DFT results

At the LDA level, the (110) face of chromium disulfide (#122) (7.2 Å film) (remark: doubtful: it includes the strain energy of another functional's geometry) shows a surface energy of 0.03 J/m2. At the GGA-PBE level, the (100) face of Sc₄YN₅ (#12) (14.1 Å film) shows a surface energy of 2.78 J/m2.